First-principles data

α-cristobalite SiO2(101) with 4.9 single silanols per nm², etch step (*O)2SiCl2 + Cl2(g) → (*O)SiCl3 + *OCl (Cl2 breaking the Si-O back bond; once the site has reacted with 1 HCl), 1.63 nm² cell
functional: HSE06-D3(BJ)//r2SCAN+rVV10
remark: not checked against measurements
adsorption energy before reaction (negative if bound): -0.35 eV
reaction energy (from the separated reactants to the product): 1.28 eV

Au(111) surface, no adsorbates or surface termination groups, reaction N2H4 → NH2* + NH2* (dissociative adsorption), 1.16 nm² cell
functional: rev-vdW-DF2//r2SCAN+rVV10
remark: not checked against measurements
adsorption energy before reaction (negative if bound): -0.74 eV
reaction energy (from the separated reactants to the product): 0.69 eV
reaction energy (from the separated reactants to the product, at the best site found): -0.26 eV

H-covered AlN(0001) with a 2×2 N-adatom reconstruction, reaction CH3(g) + H* → CH4(g) (abstraction by a radical) at a surface N adatom, 1.00 nm² cell
functional: r2SCAN+rVV10
remark: not checked against measurements; an electron probably moves on adsorption; the surface has already gained unpaired spins
adsorption energy before reaction (negative if bound): -0.67 eV

(110) surface of diamond covered with hydrogen except at the reaction site, reaction SiH2(g) → SiH2* (addition to dangling bonds; the Si atom bridges the two sites) at two bonded surface atoms (bare C and bare C), 1.07 nm² cell
functional: RPBE//r2SCAN+rVV10
remark: not checked against measurements; a structure isn't fully relaxed; one of the step's bonds has already formed
adsorption energy before reaction (negative if bound): -1.43 eV

otherwise H-covered 4H-SiC(0001), reaction PH3(g) → PH2* + H* (dissociative adsorption) at two neighbouring top atoms (bare Si and bare Si), 0.98 nm² cell
functional: ωB97M-V//r2SCAN+rVV10
remark: not checked against measurements; its electronic state is in doubt
adsorption energy before reaction (negative if bound): -1.30 eV
reaction energy (from the separated reactants to the product): -3.72 eV

Si(111) capped by a monolayer of H, one on each topmost Si, etch step Cl2(g) → Cl (on a further Si) + Cl (on a further Si), with the surface's Si-Si and Si-Si parted, and Si-H formed (the first reaction of Cl2 near the Si-Si back bond of (*Si)SiCl3; once the site has reacted with 2 HCl), 1.15 nm² cell
functional: r2SCAN+rVV10
remark: not checked against measurements
adsorption energy before reaction (negative if bound): -0.25 eV
reaction energy (from the separated reactants to the product): -0.84 eV

HfF4(-111), ligand transfer F* + SiCl2(CH3)2 → Cl* + SiFCl(CH3)2, which hands Cl to a top Hf atom (originally bonded to 6 F), 1.78 nm² cell
functional: RPBE//r2SCAN+rVV10
remark: not checked against measurements
adsorption energy before reaction (negative if bound): 0.82 eV
reaction energy (from the separated reactants to the separated products): -0.09 eV
reaction energy (from the separated reactants to the adsorbed products, before desorption): 0.97 eV
desorption energy of the gaseous product: -1.06 eV

β-Si3N4(0001) with respective NH2 and NH surface densities of 6.0 and 6.0 nm⁻², reaction Al-N-H* + Si2Cl6 → Al-N-Si(SiCl3)Cl2* + HCl (next cycle's ligand exchange; following N-H* + AlMe3 → N-AlMe2* + CH4 and then N-AlMe2* + NH3 → N-AlMe(NH2)* + CH4 and then N-AlMe(NH2)* + NH3 → N-Al(NH2)2* + CH4; the grafted Al is bonded to one N and two NH2 of the surface; SiCl3 = trichlorosilyl), 1.50 nm² cell
functional: rev-vdW-DF2//r2SCAN+rVV10
remark: not checked against measurements
adsorption energy before reaction (negative if bound): -1.66 eV
reaction energy (from the separated reactants to the separated products): -0.43 eV
reaction energy (from the separated reactants to the separated products, at the best site found): -0.87 eV
reaction energy (from the separated reactants to the adsorbed products, before desorption): -1.34 eV
desorption energy of the gaseous product: 0.91 eV

wurtzite ZnO(0001) with a bridging hydroxyl coverage of 5.6 OH/nm², reaction O-SnMe(NMe2)2* + H2O → O-SnMe(NMe2)(OH)* + HNMe2 (co-reactant's ligand exchange; following O-H* + SnMe(NMe2)3 → O-SnMe(NMe2)2* + HNMe2; the grafted Sn is bonded to one O and one OH of the surface), 1.08 nm² cell
functional: rev-vdW-DF2//r2SCAN+rVV10
remark: not checked against measurements; the polar slab has an unscreened field; the reference surface relaxed to a lower form; the surface rearranged as it relaxed
adsorption energy before reaction (negative if bound): -1.22 eV
reaction energy (from the separated reactants to the separated products): -0.70 eV
reaction energy (from the separated reactants to the adsorbed products, before desorption): -1.14 eV
desorption energy of the gaseous product: 0.44 eV

monolayer MoS2, with one top S in 16 missing, reaction WF6 → WF5* + F* (dissociative adsorption), 1.40 nm² cell
functional: rev-vdW-DF2//r2SCAN+rVV10
remark: not checked against measurements
adsorption energy before reaction (negative if bound): -0.26 eV
reaction energy (from the separated reactants to the product): 0.65 eV

hydroxylated α-Al2O3(0001), with 15.3 bridging OH per nm², reaction O-H* + TiF4 → O-TiF3* + HF (first ligand exchange), 1.37 nm² cell
functional: rev-vdW-DF2//r2SCAN+rVV10
remark: not checked against measurements
adsorption energy before reaction (negative if bound): -0.94 eV
reaction energy (from the separated reactants to the separated products): -0.74 eV
reaction energy (from the separated reactants to the adsorbed products, before desorption): -1.53 eV
desorption energy of the gaseous product: 0.79 eV

pristine GaAs(110) surface, reaction MeOH → OMe* + H* (dissociative adsorption), 1.35 nm² cell
functional: r2SCAN+rVV10
remark: not checked against measurements
adsorption energy before reaction (negative if bound): -1.02 eV
reaction energy (from the separated reactants to the product): -0.07 eV
reaction energy (from the separated reactants to the product, at the best site found): -0.56 eV

(0001) surface of GaN with an F : top-Ga ratio of 3 : 4, ligand transfer F* + SiHCl(CH3)2 → Cl* + SiHF(CH3)2, which hands Cl to a top Ga atom (originally bonded to 3 N and 3 F), 1.40 nm² cell
functional: rev-vdW-DF2//r2SCAN+rVV10
remark: not checked against measurements; the polar slab has an unscreened field
adsorption energy before reaction (negative if bound): -1.19 eV
reaction energy (from the separated reactants to the adsorbed products, before desorption): -1.59 eV
reaction energy (from the separated reactants to the separated products, in the surface's lowest form found): -0.83 eV

clean GaP(001)-2×4 reconstruction with mixed dimers, reaction Sb(CH3)3(g) → Sb(CH3)2* + CH3* (dissociative adsorption; Sb(CH3)2 goes to the P atom and CH3 to the Ga atom) at the two atoms of one dimer (bare Ga and bare P), 2.36 nm² cell
functional: RPBE//r2SCAN+rVV10
remark: not checked against measurements
adsorption energy before reaction (negative if bound): -0.39 eV
reaction energy (from the separated reactants to the product): -0.31 eV

amorphous Si2N2O surface with 1.7 NH2/nm², 3.4 OH/nm² and 3.4 NH/nm², etch step (*NH)2(*O)SiF + HF(g) → (*NH)2SiF2 + *OH (HF breaking the Si-O back bond), at the Si that starts bonded to F at 1.59, O at 1.64, N at 1.69 and N at 1.71 Å, whose 1.64 Å bond breaks, 1.18 nm² cell
functional: RPBE//r2SCAN+rVV10
remark: not checked against measurements; one patch of a glass that a learned potential made; one site of one small amorphous model; the surface is metastable, as it has a lower form
adsorption energy before reaction (negative if bound): -0.57 eV

otherwise Cl-covered Ge(001) with a (2×1) reconstruction, reaction C2H2(g) → C2H2* (addition to dangling bonds; one C atom bonds to each site) at the two atoms of one dimer (bare Ge and bare Ge), 2.56 nm² cell
functional: HSE06-D3(BJ)//r2SCAN+rVV10 with a ωB97M-V cluster correction
remark: not checked against measurements
adsorption energy before reaction (negative if bound): -0.89 eV
reaction energy (from the separated reactants to the product): -2.13 eV

clean In2O3(111) slab with the bixbyite structure, ligand transfer O* + POCl3 → O-POCl2* + Cl*, which hands Cl to a top In atom (originally bonded to 5 O), 1.78 nm² cell
functional: HSE06-D3(BJ)//r2SCAN+rVV10
remark: not checked against measurements
adsorption energy before reaction (negative if bound): -1.28 eV

clean amorphous HfO2 surface, etch step COF2(g) → COF (on 1 Hf and 1 O) + F (on 2 Hf), with the surface's O-Hf formed, and Hf-O and O-Hf parted (COF2 breaking its C-F bond), 1.19 nm² cell
functional: r2SCAN+rVV10
remark: not checked against measurements; one patch of a glass that a learned potential made
adsorption energy before reaction (negative if bound): -1.18 eV
reaction energy (from the separated reactants to the product): -2.99 eV

H/Si0.5Ge0.5(100)-(2×1) at a coverage of one H on each dimer atom, etch step (*GeH)(*Si)2Si(OH) + H2O(g) → (*Si)2Si(OH)2 + *GeH2 (H2O breaking the Si-Ge dimer bond), at the Si that starts bonded to O at 1.66, Si at 2.35, Si at 2.36 and Ge at 2.47 Å, whose 2.47 Å bond breaks, 1.22 nm² cell
functional: RPBE//r2SCAN+rVV10
remark: not checked against measurements; one random arrangement of the alloy
adsorption energy before reaction (negative if bound): -0.14 eV

β-Ga2O3(010), hydroxylated, terminal OH 5.8 nm⁻², bridging OH 5.8 nm⁻², reaction O-ZnCl* + H2O → O-Zn(OH)* + HCl (co-reactant's ligand exchange; following O-H* + ZnCl2 → O-ZnCl* + HCl; the grafted Zn is bonded to one O and two OH of the surface), 1.37 nm² cell
functional: RPBE//r2SCAN+rVV10
remark: not checked against measurements; the reference surface relaxed to a lower form
adsorption energy before reaction (negative if bound): -0.13 eV
reaction energy (from the separated reactants to the separated products): 1.00 eV
reaction energy (from the separated reactants to the separated products, at the best site found): 0.78 eV
reaction energy (from the separated reactants to the adsorbed products, before desorption): 1.04 eV
desorption energy of the gaseous product: -0.04 eV

Co(0001) surface, no adsorbates or surface termination groups, reaction CoCp2 → Co(C5H5)* + C5H5* (dissociative adsorption), 0.84 nm² cell
functional: r2SCAN+rVV10
remark: not checked against measurements
adsorption energy before reaction (negative if bound): -1.24 eV
reaction energy (from the separated reactants to the product): -2.95 eV
reaction energy (from the separated reactants to the product, at the best site found): -3.00 eV

OH-terminated amorphous Ta2O5 (4.7 OH/nm²), reaction O-AlMe(OiPr)* + H2O → O-Al(OH)(OiPr)* + CH4 (co-reactant's ligand exchange; following O-H* + AlMe2(OiPr) → O-AlMe(OiPr)* + CH4; the grafted Al is bonded to one O and one OH of the surface), 1.27 nm² cell
functional: RPBE//r2SCAN+rVV10
remark: not checked against measurements; one patch of a glass that a learned potential made
adsorption energy before reaction (negative if bound): -0.28 eV
reaction energy (from the separated reactants to the separated products): -1.31 eV
reaction energy (from the separated reactants to the separated products, at the best site found): -1.38 eV
reaction energy (from the separated reactants to the adsorbed products, before desorption): -1.13 eV
desorption energy of the gaseous product: -0.18 eV

pristine InP(110) surface, etch step SF6(g) → 2 F (each on 1 In) + SF4 (near the surface, with no covalent bond to it) (SF6 breaking its S-F bond), 1.47 nm² cell
functional: r2SCAN+rVV10
remark: not checked against measurements
adsorption energy before reaction (negative if bound): -0.30 eV

GaSb(110) clean surface, reaction Zn(C2H5)2(g) → ZnC2H5* + C2H5* (dissociative adsorption; ZnC2H5 goes to the Sb atom and C2H5 to the Ga atom) at two bonded surface atoms (bare Ga and bare Sb), 1.58 nm² cell
functional: rev-vdW-DF2//r2SCAN+rVV10
remark: not checked against measurements
adsorption energy before reaction (negative if bound): -0.64 eV
reaction energy (from the separated reactants to the product): -1.10 eV